{"compound": "Ti2SiO", "space_group": "Cmmm, #65", "method": "MACE-MPA-0 (machine-learned potential)", "remark": "doubtful: it relaxed to a cell whose proportions differ from the given one's by over 8%; without LO-TO splitting", "highest zone-center phonon frequency [cm-1]": 516}